Relaxed structures from a DFT study of these cases:
- tetrakis(dimethylamido)hafnium adsorbed on a full inhibitor layer of 1,2-ethanedithiol (bound by ethanedithiol → C2H5S2* + ½ H2; 3.2 per nm²) on bare Ru(0001)
- the reaction [C2H4S2]H* + Hf(NMe2)4 → [C2H4S2]Hf(NMe2)3* + HNMe2 (Hf(NMe2)4 = tetrakis(dimethylamido)hafnium) at a full inhibitor layer of 1,2-ethanedithiol (bound by ethanedithiol → C2H5S2* + ½ H2; 3.2 per nm²) on bare Ru(0001)
- the reaction Hf(NMe2)4 → C8H23HfN4* + H* (by C-H scission; Hf(NMe2)4 = tetrakis(dimethylamido)hafnium) at a full inhibitor layer of 1,2-ethanedithiol (bound by ethanedithiol → C2H5S2* + ½ H2; 3.2 per nm²) on bare Ru(0001)
- the reaction Hf(NMe2)4 → Hf(NMe2)3* + NMe2* (Hf(NMe2)4 = tetrakis(dimethylamido)hafnium) at a full inhibitor layer of 1,2-ethanedithiol (bound by ethanedithiol → C2H5S2* + ½ H2; 3.2 per nm²) on bare Ru(0001)
- tetrakis(dimethylamido)hafnium adsorbed on a full inhibitor layer of 1,2-ethanedithiol (bound by ethanedithiol → C2H5S2* + ½ H2; 3.2 per nm²), less one molecule per cell, on bare Ru(0001)
- the reaction [C2H4S2]H* + Hf(NMe2)4 → [C2H4S2]Hf(NMe2)3* + HNMe2 (Hf(NMe2)4 = tetrakis(dimethylamido)hafnium) at a full inhibitor layer of 1,2-ethanedithiol (bound by ethanedithiol → C2H5S2* + ½ H2; 3.2 per nm²), less one molecule per cell, on bare Ru(0001)
- the reaction Hf(NMe2)4 → C8H23HfN4* + H* (by C-H scission; Hf(NMe2)4 = tetrakis(dimethylamido)hafnium) at a full inhibitor layer of 1,2-ethanedithiol (bound by ethanedithiol → C2H5S2* + ½ H2; 3.2 per nm²), less one molecule per cell, on bare Ru(0001)
- the reaction Hf(NMe2)4 → Hf(NMe2)3* + NMe2* (Hf(NMe2)4 = tetrakis(dimethylamido)hafnium) at a full inhibitor layer of 1,2-ethanedithiol (bound by ethanedithiol → C2H5S2* + ½ H2; 3.2 per nm²), less one molecule per cell, on bare Ru(0001)

They can include metastable forms and reference structures, such as a clean host or a free molecule. Learned potentials proposed many of the starting structures, and made any amorphous part.

A slab (C8H20Ru100S8), relaxed in r2SCAN+rVV10 with the first 50 atoms held:
136
Lattice="13.485 0 0 -6.7425 11.6784 0 0 0 25" pbc="T T F"
Ru 0 1.557 6
Ru 2.697 1.557 6
Ru 5.394 1.557 6
Ru 8.091 1.557 6
Ru 10.788 1.557 6
Ru -1.349 3.893 6
Ru 1.348 3.893 6
Ru 4.045 3.893 6
Ru 6.742 3.893 6
Ru 9.439 3.893 6
Ru -2.697 6.229 6
Ru 0 6.229 6
Ru 2.697 6.229 6
Ru 5.394 6.229 6
Ru 8.091 6.229 6
Ru -4.046 8.564 6
Ru -1.349 8.564 6
Ru 1.348 8.564 6
Ru 4.045 8.564 6
Ru 6.742 8.564 6
Ru -5.394 10.9 6
Ru -2.697 10.9 6
Ru 0 10.9 6
Ru 2.697 10.9 6
Ru 5.394 10.9 6
Ru 1.348 0.779 8.126
Ru 4.045 0.779 8.126
Ru 6.742 0.779 8.126
Ru 9.439 0.779 8.126
Ru 12.136 0.779 8.126
Ru 0 3.114 8.126
Ru 2.697 3.114 8.126
Ru 5.394 3.114 8.126
Ru 8.091 3.114 8.126
Ru 10.788 3.114 8.126
Ru -1.349 5.45 8.126
Ru 1.348 5.45 8.126
Ru 4.045 5.45 8.126
Ru 6.742 5.45 8.126
Ru 9.439 5.45 8.126
Ru -2.697 7.786 8.126
Ru 0 7.786 8.126
Ru 2.697 7.786 8.126
Ru 5.394 7.786 8.126
Ru 8.091 7.786 8.126
Ru -4.046 10.121 8.126
Ru -1.349 10.121 8.126
Ru 1.348 10.121 8.126
Ru 4.045 10.121 8.126
Ru 6.742 10.121 8.126
Ru 10.792 1.548 10.248
Ru 2.69 1.56 10.239
Ru 5.388 1.567 10.23
Ru 4.048 3.899 10.244
Ru 9.44 3.896 10.243
Ru 5.391 6.224 10.247
Ru -1.344 8.549 10.227
Ru 1.352 8.563 10.246
Ru 4.041 8.559 10.238
Ru 6.748 8.566 10.226
Ru -2.699 10.892 10.232
Ru -0.002 10.903 10.248
Ru 2.698 10.891 10.236
Ru 5.404 10.905 10.25
Ru -0.002 1.57 10.25
Ru 8.085 1.552 10.259
Ru -1.332 3.899 10.252
Ru 1.343 3.891 10.251
Ru 6.745 3.897 10.258
Ru -2.695 6.227 10.251
Ru 0.011 6.226 10.26
Ru 2.697 6.232 10.256
Ru 8.081 6.228 10.257
Ru -4.048 8.554 10.254
Ru -5.397 10.9 10.261
Ru 4.068 0.793 12.288
Ru 6.745 0.769 12.308
Ru 9.435 0.817 12.305
Ru 12.179 0.789 12.279
Ru 10.815 3.042 12.326
Ru 0.029 3.113 12.304
Ru 5.37 3.133 12.331
Ru 8.094 3.113 12.294
Ru 2.659 3.163 12.285
Ru 1.383 5.436 12.307
Ru 4.011 5.456 12.293
Ru 9.454 5.468 12.328
Ru 2.698 7.724 12.287
Ru -2.683 7.804 12.318
Ru 0.048 7.761 12.337
Ru 5.379 7.777 12.309
Ru 8.104 7.77 12.325
Ru -4.038 10.148 12.316
Ru -1.336 10.128 12.296
Ru 1.37 10.149 12.334
Ru 4.036 10.14 12.337
Ru 6.71 10.148 12.327
Ru 1.341 0.808 12.381
Ru -1.328 5.426 12.358
Ru 6.729 5.428 12.372
S -1.307 8.503 14.047
S 6.72 8.494 14.042
S 5.238 1.628 14.109
S 9.663 2.167 14.201
S -2.738 5.486 14.237
S 2.704 10.211 14.212
S -4.522 11.378 14.22
S 6.947 5.266 14.727
H 11.355 0.631 15.019
H 6.248 4.147 15.035
H 2.65 9.129 15.05
H 10.644 4.433 15.103
H 4.83 6.388 15.075
H -5.419 10.771 15.06
H 3.218 2.336 15.222
H -3.766 7.388 15.263
C 10.378 0.939 15.409
C 3.964 1.576 15.475
C 3.349 0.21 15.627
C 5.778 6.388 15.622
C -2.896 6.795 15.554
C 2.726 11.435 15.634
C -1.667 7.654 15.675
C 6.336 7.786 15.722
H -2.629 11.109 15.686
H 8.431 0.064 15.783
H -0.772 7.08 15.921
H 5.598 8.458 16.166
H 7.261 7.822 16.303
H 10.516 1.478 16.351
H 4.477 1.855 16.4
H -1.815 8.444 16.416
H 2.712 0.173 16.515
H -3.103 6.25 16.48
H 3.065 10.849 16.493
H 5.644 5.961 16.62

A slab (C16H44HfN4Ru100S8), relaxed in r2SCAN+rVV10 with the first 50 atoms held:
173
Lattice="13.485 0 0 -6.7425 11.6784 0 0 0 27.5" pbc="T T F"
Ru 0 1.557 6
Ru 2.697 1.557 6
Ru 5.394 1.557 6
Ru 8.091 1.557 6
Ru 10.788 1.557 6
Ru -1.349 3.893 6
Ru 1.348 3.893 6
Ru 4.045 3.893 6
Ru 6.742 3.893 6
Ru 9.439 3.893 6
Ru -2.697 6.229 6
Ru 0 6.229 6
Ru 2.697 6.229 6
Ru 5.394 6.229 6
Ru 8.091 6.229 6
Ru -4.046 8.564 6
Ru -1.349 8.564 6
Ru 1.348 8.564 6
Ru 4.045 8.564 6
Ru 6.742 8.564 6
Ru -5.394 10.9 6
Ru -2.697 10.9 6
Ru 0 10.9 6
Ru 2.697 10.9 6
Ru 5.394 10.9 6
Ru 1.348 0.779 8.126
Ru 4.045 0.779 8.126
Ru 6.742 0.779 8.126
Ru 9.439 0.779 8.126
Ru 12.136 0.779 8.126
Ru 0 3.114 8.126
Ru 2.697 3.114 8.126
Ru 5.394 3.114 8.126
Ru 8.091 3.114 8.126
Ru 10.788 3.114 8.126
Ru -1.349 5.45 8.126
Ru 1.348 5.45 8.126
Ru 4.045 5.45 8.126
Ru 6.742 5.45 8.126
Ru 9.439 5.45 8.126
Ru -2.697 7.786 8.126
Ru 0 7.786 8.126
Ru 2.697 7.786 8.126
Ru 5.394 7.786 8.126
Ru 8.091 7.786 8.126
Ru -4.046 10.121 8.126
Ru -1.349 10.121 8.126
Ru 1.348 10.121 8.126
Ru 4.045 10.121 8.126
Ru 6.742 10.121 8.126
Ru 10.787 1.546 10.228
Ru 0.001 1.562 10.24
Ru 2.688 1.561 10.233
Ru 5.396 1.556 10.23
Ru 8.093 1.56 10.246
Ru 1.327 3.898 10.229
Ru 4.053 3.889 10.237
Ru 9.424 3.903 10.247
Ru 2.685 6.214 10.244
Ru -1.345 8.564 10.238
Ru 6.744 8.561 10.232
Ru -2.695 10.912 10.236
Ru -0.003 10.905 10.245
Ru 2.691 10.904 10.249
Ru -1.328 3.889 10.258
Ru 6.75 3.891 10.254
Ru -2.692 6.232 10.253
Ru 0.017 6.216 10.256
Ru 5.392 6.226 10.255
Ru 8.086 6.232 10.26
Ru -4.046 8.564 10.253
Ru 1.347 8.553 10.25
Ru 4.038 8.561 10.258
Ru -5.396 10.899 10.251
Ru 5.404 10.904 10.261
Ru 1.355 0.8 12.347
Ru 4.064 0.805 12.303
Ru 6.755 0.773 12.325
Ru 9.435 0.803 12.324
Ru 12.152 0.791 12.316
Ru 0.06 3.12 12.305
Ru 2.679 3.135 12.261
Ru 5.407 3.124 12.305
Ru 8.092 3.128 12.277
Ru 10.776 3.12 12.287
Ru 4.065 5.418 12.267
Ru 2.707 7.718 12.306
Ru -2.703 7.822 12.278
Ru -0.052 7.813 12.315
Ru 5.383 7.776 12.317
Ru 8.093 7.788 12.32
Ru -4.023 10.148 12.321
Ru -1.348 10.074 12.32
Ru 1.356 10.129 12.331
Ru 4.029 10.129 12.328
Ru 6.73 10.145 12.32
Ru -1.353 5.441 12.378
Ru 6.746 5.422 12.386
Ru 1.396 5.48 12.429
Ru 9.456 5.466 12.353
H 0.056 4.67 13.365
S 6.735 8.514 14.028
S 5.385 1.453 14.099
S 10.801 1.488 14.054
S -2.669 5.498 14.237
H 2.69 7.125 14.194
S 2.669 10.142 14.226
S -4.513 11.454 14.219
S -0.902 8.839 14.311
H 2.865 3.629 14.449
H 4.138 4.866 14.425
C 1.87 6.304 14.352
H -3.346 8.286 14.439
S 7.029 5.242 14.732
H 1.004 6.862 14.729
H 6.268 4.186 15.112
H 10.906 4.434 15.09
C 3.31 4.46 15.053
C -2.466 8.155 15.099
H 2.639 9.082 15.084
H -5.465 10.933 15.061
H 8.396 0.33 15.338
H 0.714 2.998 15.266
H 5.039 6.518 15.326
N 2.345 5.446 15.402
H -1.706 11.17 15.429
C 4.668 0.514 15.551
C 3.165 0.577 15.638
H -0.999 2.818 15.602
C -2.39 6.735 15.594
C 2.54 11.419 15.582
C 10.51 0.604 15.678
H 2.805 1.607 15.671
C 6.046 6.45 15.745
C 6.686 7.815 15.753
H 11.417 0.03 15.88
H 3.777 4.013 15.941
H -2.638 8.831 15.944
H -1.414 6.487 16.023
C -0.005 2.827 16.073
H 7.714 7.8 16.122
H -3.172 6.54 16.335
H 10.386 1.376 16.442
H 6.09 8.509 16.352
H 2.816 0.047 16.53
H 5.102 0.958 16.453
H 0.169 1.817 16.48
H 2.374 10.85 16.501
H 6.002 6.033 16.756
H 0.962 8.971 16.759
H 2.384 7.945 17.004
N 0.098 3.845 17.094
Hf 1.405 5.381 17.219
C 1.449 8.288 17.473
H -1.89 3.738 17.825
N 0.596 7.162 17.793
H -1.18 8.302 17.826
H 2.663 2.757 18.111
C -0.846 3.653 18.171
H 4.324 3.299 18.428
C -0.622 7.58 18.443
H 1.728 8.864 18.37
H -0.735 2.663 18.642
N 2.833 4.8 18.56
H -1.277 6.725 18.626
C 3.269 3.431 18.724
H -0.7 4.403 18.959
H 4.671 5.682 19.137
H 3.249 6.734 19.267
C 3.598 5.705 19.389
H -0.421 8.067 19.409
H 3.185 3.097 19.77
H 3.514 5.451 20.457

A slab (C16H44HfN4Ru100S8), relaxed in r2SCAN+rVV10 with the first 50 atoms held:
173
Lattice="13.485 0 0 -6.7425 11.6784 0 0 0 27.5" pbc="T T F"
Ru 0 1.557 6
Ru 2.697 1.557 6
Ru 5.394 1.557 6
Ru 8.091 1.557 6
Ru 10.788 1.557 6
Ru -1.349 3.893 6
Ru 1.348 3.893 6
Ru 4.045 3.893 6
Ru 6.742 3.893 6
Ru 9.439 3.893 6
Ru -2.697 6.229 6
Ru 0 6.229 6
Ru 2.697 6.229 6
Ru 5.394 6.229 6
Ru 8.091 6.229 6
Ru -4.046 8.564 6
Ru -1.349 8.564 6
Ru 1.348 8.564 6
Ru 4.045 8.564 6
Ru 6.742 8.564 6
Ru -5.394 10.9 6
Ru -2.697 10.9 6
Ru 0 10.9 6
Ru 2.697 10.9 6
Ru 5.394 10.9 6
Ru 1.348 0.779 8.126
Ru 4.045 0.779 8.126
Ru 6.742 0.779 8.126
Ru 9.439 0.779 8.126
Ru 12.136 0.779 8.126
Ru 0 3.114 8.126
Ru 2.697 3.114 8.126
Ru 5.394 3.114 8.126
Ru 8.091 3.114 8.126
Ru 10.788 3.114 8.126
Ru -1.349 5.45 8.126
Ru 1.348 5.45 8.126
Ru 4.045 5.45 8.126
Ru 6.742 5.45 8.126
Ru 9.439 5.45 8.126
Ru -2.697 7.786 8.126
Ru 0 7.786 8.126
Ru 2.697 7.786 8.126
Ru 5.394 7.786 8.126
Ru 8.091 7.786 8.126
Ru -4.046 10.121 8.126
Ru -1.349 10.121 8.126
Ru 1.348 10.121 8.126
Ru 4.045 10.121 8.126
Ru 6.742 10.121 8.126
Ru 10.789 1.547 10.23
Ru 2.687 1.555 10.234
Ru 5.397 1.557 10.238
Ru 8.094 1.557 10.246
Ru 1.333 3.902 10.247
Ru 4.052 3.886 10.241
Ru 9.425 3.894 10.24
Ru -2.698 6.231 10.245
Ru 2.683 6.224 10.225
Ru -1.35 8.553 10.224
Ru 1.353 8.558 10.239
Ru 4.039 8.557 10.247
Ru 6.744 8.561 10.233
Ru -2.696 10.901 10.246
Ru 2.693 10.911 10.248
Ru 0.007 1.559 10.251
Ru -1.333 3.891 10.263
Ru 6.742 3.888 10.254
Ru 0.007 6.218 10.256
Ru 5.395 6.221 10.262
Ru 8.078 6.233 10.258
Ru -4.047 8.555 10.255
Ru -5.395 10.902 10.258
Ru 0 10.905 10.253
Ru 5.404 10.903 10.263
Ru 4.07 0.8 12.311
Ru 6.748 0.783 12.331
Ru 9.443 0.811 12.33
Ru 12.156 0.783 12.322
Ru 0.053 3.123 12.304
Ru 2.682 3.104 12.26
Ru 5.406 3.126 12.302
Ru 8.085 3.129 12.275
Ru 10.777 3.119 12.291
Ru 4.018 5.445 12.297
Ru 9.438 5.45 12.319
Ru -2.679 7.809 12.32
Ru 0.023 7.787 12.305
Ru 2.686 7.771 12.266
Ru 5.389 7.782 12.31
Ru 8.092 7.781 12.322
Ru -4.032 10.138 12.321
Ru -1.333 10.12 12.294
Ru 1.363 10.137 12.327
Ru 4.025 10.121 12.328
Ru 6.726 10.138 12.318
Ru 1.363 0.797 12.36
Ru -1.358 5.436 12.388
Ru 1.409 5.439 12.419
Ru 6.742 5.42 12.38
H 0.05 4.69 13.391
S 6.729 8.49 14.044
S 10.828 1.495 14.066
H 3.755 5.629 14.07
S -1.292 8.479 14.064
S 5.374 1.358 14.155
S -2.807 5.507 14.235
C 2.574 5.798 14.18
S 2.645 10.141 14.239
S -4.504 11.377 14.227
H 2.542 6.876 14.451
H 1.422 3.257 14.686
S 6.929 5.191 14.733
H 3.203 3.241 14.865
H -5.465 10.836 15.04
H 6.11 4.165 15.068
H 10.66 4.453 15.104
H 2.589 9.091 15.12
H -3.785 7.444 15.223
H -1.599 10.897 15.239
H 8.383 0.369 15.292
C 2.263 3.636 15.293
H 4.963 6.485 15.341
N 2.279 5.079 15.381
C 4.774 0.21 15.509
C -2.952 6.816 15.548
C 2.509 11.447 15.572
C 3.281 0.215 15.71
C 10.491 0.614 15.684
C -1.688 7.621 15.683
C 5.973 6.414 15.751
C 6.62 7.776 15.762
H 11.386 0.027 15.901
H -0.821 7.003 15.929
H 2.914 1.197 16.008
H -0.45 4.105 16.059
H 7.634 7.755 16.167
H 2.156 3.193 16.302
H 6.012 8.474 16.342
H 5.258 0.55 16.431
H 10.366 1.389 16.445
H -1.802 8.407 16.434
H -3.208 6.286 16.471
H 2.31 10.9 16.499
H -3.735 11.166 16.48
H 4.519 3.518 16.842
H 5.934 5.997 16.761
C -0.725 4.093 17.118
H 3.577 8.979 17.146
H -1.736 4.524 17.203
H 0.916 9.144 17.167
Hf 2.066 5.51 17.338
H -0.802 3.041 17.438
N 2.153 7.513 17.744
H 4.25 7.491 17.829
C 4.6 3.691 17.918
N 0.225 4.836 17.917
C 3.419 8.197 17.908
H 0.097 7.823 18.01
C 1.026 8.395 17.968
H 5.63 4.027 18.122
H 4.481 2.718 18.423
N 3.624 4.658 18.368
H 3.488 8.688 18.892
H 1.131 8.944 18.917
C -0.178 4.897 19.306
H -1.148 5.406 19.421
H -0.281 3.897 19.754
C 3.77 4.933 19.783
H 0.552 5.454 19.903
H 4.775 5.318 20.019
H 3.052 5.693 20.109
H 3.612 4.037 20.402

A slab (C8H20Ru100S8), relaxed in r2SCAN+rVV10 with the first 50 atoms held:
136
Lattice="13.485 0 0 -6.7425 11.6784 0 0 0 25" pbc="T T F"
Ru 0 1.557 6
Ru 2.697 1.557 6
Ru 5.394 1.557 6
Ru 8.091 1.557 6
Ru 10.788 1.557 6
Ru -1.349 3.893 6
Ru 1.348 3.893 6
Ru 4.045 3.893 6
Ru 6.742 3.893 6
Ru 9.439 3.893 6
Ru -2.697 6.229 6
Ru 0 6.229 6
Ru 2.697 6.229 6
Ru 5.394 6.229 6
Ru 8.091 6.229 6
Ru -4.046 8.564 6
Ru -1.349 8.564 6
Ru 1.348 8.564 6
Ru 4.045 8.564 6
Ru 6.742 8.564 6
Ru -5.394 10.9 6
Ru -2.697 10.9 6
Ru 0 10.9 6
Ru 2.697 10.9 6
Ru 5.394 10.9 6
Ru 1.348 0.779 8.126
Ru 4.045 0.779 8.126
Ru 6.742 0.779 8.126
Ru 9.439 0.779 8.126
Ru 12.136 0.779 8.126
Ru 0 3.114 8.126
Ru 2.697 3.114 8.126
Ru 5.394 3.114 8.126
Ru 8.091 3.114 8.126
Ru 10.788 3.114 8.126
Ru -1.349 5.45 8.126
Ru 1.348 5.45 8.126
Ru 4.045 5.45 8.126
Ru 6.742 5.45 8.126
Ru 9.439 5.45 8.126
Ru -2.697 7.786 8.126
Ru 0 7.786 8.126
Ru 2.697 7.786 8.126
Ru 5.394 7.786 8.126
Ru 8.091 7.786 8.126
Ru -4.046 10.121 8.126
Ru -1.349 10.121 8.126
Ru 1.348 10.121 8.126
Ru 4.045 10.121 8.126
Ru 6.742 10.121 8.126
Ru 2.691 1.547 10.245
Ru 10.792 1.542 10.247
Ru 0.01 1.561 10.238
Ru 8.087 1.567 10.234
Ru -1.34 3.872 10.236
Ru 4.051 3.906 10.243
Ru 6.754 3.896 10.237
Ru 9.438 3.887 10.245
Ru -2.703 6.225 10.234
Ru 0.013 6.224 10.244
Ru 5.388 6.221 10.248
Ru -4.052 8.569 10.246
Ru -1.344 8.57 10.243
Ru 6.746 8.559 10.228
Ru -5.398 10.91 10.248
Ru -2.699 10.894 10.243
Ru 0.003 10.911 10.23
Ru 2.69 10.902 10.246
Ru 5.386 1.552 10.252
Ru 1.344 3.898 10.26
Ru 2.704 6.228 10.267
Ru 8.092 6.233 10.266
Ru 1.355 8.565 10.254
Ru 4.046 8.558 10.257
Ru 5.405 10.905 10.268
Ru 1.307 0.795 12.289
Ru 4.023 0.83 12.319
Ru 6.795 0.783 12.27
Ru 0.03 3.114 12.292
Ru 2.652 3.132 12.304
Ru 5.412 3.065 12.319
Ru 8.063 3.069 12.284
Ru 10.781 3.112 12.322
Ru 1.372 5.416 12.301
Ru 9.429 5.42 12.345
Ru -1.308 5.465 12.31
Ru 4.015 5.47 12.298
Ru -2.695 7.745 12.301
Ru 0.013 7.764 12.307
Ru 5.392 7.765 12.316
Ru 8.11 7.774 12.317
Ru 1.333 10.127 12.337
Ru 4.046 10.142 12.261
Ru -4.021 10.163 12.346
Ru -1.342 10.159 12.336
Ru 6.768 10.154 12.328
Ru 9.433 0.767 12.352
Ru 12.143 0.773 12.364
Ru 6.721 5.412 12.367
Ru 2.704 7.765 12.392
S 6.77 8.492 14.024
S -1.434 6.964 14.111
S 4.309 2.192 14.219
S 10.144 4.208 14.215
S 1.978 9.058 14.237
S -2.652 10.284 14.219
S 10.769 0.567 14.282
S 6.723 5.178 14.729
H 4.712 9.894 14.662
H 6.083 0.671 14.924
H 9.22 3.619 15.029
H 5.79 4.226 14.968
H 0.992 8.579 15.049
H -2.641 9.194 15.048
H 4.829 6.616 15.168
C 4.108 10.621 15.215
H -1.218 4.211 15.328
C 5.13 0.982 15.37
C -2.169 4.682 15.581
C 2.786 10.019 15.617
C -2.037 6.174 15.7
C 5.795 6.474 15.664
C 6.555 7.774 15.729
C -2.507 11.482 15.65
H 3.218 0.117 15.896
H -2.991 6.657 15.925
H 2.055 10.775 15.913
H 4.675 10.885 16.113
H 7.554 7.659 16.154
H 5.328 1.522 16.301
H 5.995 8.513 16.307
H 2.924 9.302 16.432
H 10.907 4.239 16.494
H -1.301 6.44 16.462
H -2.103 10.873 16.464
H 5.649 6.068 16.67

A slab (C16H44HfN4Ru100S8), relaxed in r2SCAN+rVV10 with the first 50 atoms held:
173
Lattice="13.485 0 0 -6.7425 11.6784 0 0 0 27.5" pbc="T T F"
Ru 0 1.557 6
Ru 2.697 1.557 6
Ru 5.394 1.557 6
Ru 8.091 1.557 6
Ru 10.788 1.557 6
Ru -1.349 3.893 6
Ru 1.348 3.893 6
Ru 4.045 3.893 6
Ru 6.742 3.893 6
Ru 9.439 3.893 6
Ru -2.697 6.229 6
Ru 0 6.229 6
Ru 2.697 6.229 6
Ru 5.394 6.229 6
Ru 8.091 6.229 6
Ru -4.046 8.564 6
Ru -1.349 8.564 6
Ru 1.348 8.564 6
Ru 4.045 8.564 6
Ru 6.742 8.564 6
Ru -5.394 10.9 6
Ru -2.697 10.9 6
Ru 0 10.9 6
Ru 2.697 10.9 6
Ru 5.394 10.9 6
Ru 1.348 0.779 8.126
Ru 4.045 0.779 8.126
Ru 6.742 0.779 8.126
Ru 9.439 0.779 8.126
Ru 12.136 0.779 8.126
Ru 0 3.114 8.126
Ru 2.697 3.114 8.126
Ru 5.394 3.114 8.126
Ru 8.091 3.114 8.126
Ru 10.788 3.114 8.126
Ru -1.349 5.45 8.126
Ru 1.348 5.45 8.126
Ru 4.045 5.45 8.126
Ru 6.742 5.45 8.126
Ru 9.439 5.45 8.126
Ru -2.697 7.786 8.126
Ru 0 7.786 8.126
Ru 2.697 7.786 8.126
Ru 5.394 7.786 8.126
Ru 8.091 7.786 8.126
Ru -4.046 10.121 8.126
Ru -1.349 10.121 8.126
Ru 1.348 10.121 8.126
Ru 4.045 10.121 8.126
Ru 6.742 10.121 8.126
Ru 0.012 1.549 10.244
Ru 2.696 1.554 10.248
Ru 8.092 1.559 10.236
Ru -1.341 3.879 10.237
Ru 1.359 3.897 10.238
Ru 4.048 3.881 10.236
Ru 9.439 3.884 10.237
Ru -2.704 6.226 10.241
Ru 0.008 6.226 10.244
Ru -4.046 8.567 10.245
Ru -1.352 8.571 10.239
Ru 6.746 8.558 10.226
Ru -0.002 10.906 10.23
Ru 2.688 10.905 10.246
Ru 10.789 1.542 10.251
Ru 5.385 1.556 10.265
Ru 6.746 3.891 10.256
Ru 2.686 6.236 10.259
Ru 5.396 6.232 10.258
Ru 8.09 6.231 10.266
Ru 1.358 8.565 10.258
Ru 4.049 8.559 10.258
Ru -5.386 10.91 10.258
Ru -2.693 10.913 10.25
Ru 5.406 10.907 10.268
Ru 1.318 0.787 12.289
Ru 6.784 0.778 12.271
Ru -0.005 3.083 12.267
Ru 5.434 3.083 12.298
Ru 8.049 3.072 12.286
Ru 10.786 3.107 12.33
Ru 1.37 5.379 12.335
Ru 9.427 5.417 12.341
Ru -1.335 5.472 12.312
Ru 4.057 5.465 12.259
Ru -2.677 7.76 12.31
Ru 0.004 7.785 12.291
Ru 5.395 7.774 12.329
Ru 8.118 7.78 12.31
Ru -3.987 10.132 12.347
Ru -1.319 10.133 12.257
Ru 4.048 10.14 12.258
Ru 6.774 10.163 12.326
Ru 4.055 0.816 12.363
Ru 9.432 0.765 12.359
Ru 12.141 0.764 12.367
Ru 2.651 3.164 12.35
Ru 6.727 5.418 12.387
Ru 2.7 7.789 12.38
Ru 1.322 10.125 12.359
S 6.79 8.501 14.024
N 2.005 4.302 14.064
S 10.045 4.18 14.199
S -1.472 6.921 14.15
S 1.98 9.038 14.24
S 10.769 0.547 14.29
H 3.736 5.527 14.295
H 0.165 3.249 14.399
H -1.385 9.707 14.478
S 4.364 1.399 14.638
S 6.764 5.189 14.735
H 4.73 9.878 14.673
S -3.739 10.268 14.679
H 6.34 0.062 14.837
H 9.068 3.575 14.934
C 1.02 3.692 14.942
C 2.992 4.964 14.891
H 5.83 4.268 15.082
H 1.013 8.545 15.075
H -3.899 8.986 15.093
C -1.966 10.296 15.212
C 4.118 10.599 15.224
C 5.383 0.002 15.374
H 4.953 6.69 15.381
H 1.466 2.876 15.531
H 3.544 4.248 15.519
H 2.516 5.712 15.543
H 0.609 4.445 15.632
H -3.385 6.767 15.632
C 2.804 9.981 15.629
H -1.526 4.32 15.672
C -2.502 4.804 15.688
C -2.397 6.302 15.664
C 5.959 6.509 15.766
C 6.739 7.797 15.753
H 2.071 10.728 15.947
H 7.076 2.077 16.013
H 7.772 7.67 16.086
H 4.681 10.868 16.124
H -1.937 9.751 16.159
H 5.617 0.182 16.436
H 6.246 8.545 16.38
H 2.955 9.252 16.431
H -1.839 6.672 16.529
H 10.414 4.455 16.554
H 5.909 6.098 16.779
H 1.549 0.402 16.967
Hf 4.054 1.804 17.087
C 7.192 2.242 17.087
H 7.675 3.222 17.215
H -4.846 10.424 17.41
H 7.884 1.481 17.48
N 5.913 2.205 17.77
H 3.026 5.424 17.771
C -4.758 11.461 17.762
N 2.959 3.311 17.921
H 4.6 4.625 17.907
N 3.369 0.141 18.007
H 0.989 4.069 17.979
H 1.115 2.315 18.139
C 3.562 4.589 18.245
C 1.597 3.257 18.404
H -2.734 9.881 18.538
H -5.377 11.574 18.665
C -2.726 10.914 18.924
H -1.686 11.205 19.083
C 6.048 2.492 19.187
H 3.554 4.771 19.331
H 6.48 3.489 19.359
H 1.556 3.359 19.5
H 6.701 1.76 19.683
H 5.074 2.46 19.685
H -3.227 10.892 19.903
